First-principles data

* MgRh2Sn [Fm-3m]: DFT (r2SCAN) shear modulus 66 GPa, Young's modulus 175 GPa